Computed values

crystal, functional, remark, change in work function at a coverage of 1/4 monolayer [eV]
oxygen on a monolayer of Pt on Au(111) at +2% strain, the mean of r2SCAN and BEEF-vdW, may be unconverged, -0.02